Simulation summary

K8Na2S5 (I4/m) | HSE | calculated band gap: 3.32 eV